Calculated properties

tetragonal Sn<sub>2</sub>GaAu<sub>7</sub>Sb<sub>2</sub> (I4/mmm, No. 139), neutral antisite tin on the gold sublattice (12-fold site), 24-atom supercell, referenced to the pure elements by DFT-PBEsol => ΔE<sub>f</sub> 0.7 eV
hexagonal GaEuGe (P6<sub>3</sub>/mmc, No. 194), neutral europium vacancy defect (site 1 of 2), 36-atom supercell, referenced to the pure elements by DFT-PBEsol => ΔE<sub>f</sub> 3.2 eV